Simulation summary

formula, symmetry, theory, result
BaGa12O19, P63mc, DFT-r2SCAN, electron effective mass 0.28 mₑ
Ca2Ni3ZnGe4, P-4m2, DFT-r2SCAN, bare conduction-electron plasma energy E_p 5.06 eV; lowest principal unscreened plasma frequency 4.10 eV; first (lowest) plasmon energy 15.32 eV; localized surface plasmon resonance quality factor −ε_1/ε_2 at 633 nm 0.51; solar absorptivity of the opaque material 38 %; visible light transmittance of a 10 nm film 43 %